Simulation summary

| crystal | symmetry | method | result |
|---|---|---|---|
| CePdAs | P63/mmc, No. 194 | r2SCAN+rVV10 | crystal density 8.29 g/cc; energy relative to competing phases -57 meV per atom; E_coh per atom 5.26 eV atom⁻¹; total DOS at the Fermi energy 0.16 per eV per atom |
| Sr2Au6Ga3 | R-3c, No. 167 | DFT (r2SCAN) | crystal density 11.42 g/cc; energy relative to competing phases -26 meV per atom; E_coh per atom 3.57 eV atom⁻¹; total DOS at the Fermi energy 0.28 per eV per atom |
| BaPaO3 | Pm-3m, No. 221 | r2SCAN+rVV10 | crystal density 7.71 g/cc; energy relative to competing phases 62 meV per atom; E_coh per atom 7.01 eV atom⁻¹ |
| Sr6Nb2O11 | P1 | DFT (r2SCAN) | crystal density 5.03 g/cc; energy relative to competing phases -7 meV per atom; E_coh per atom 6.03 eV atom⁻¹ |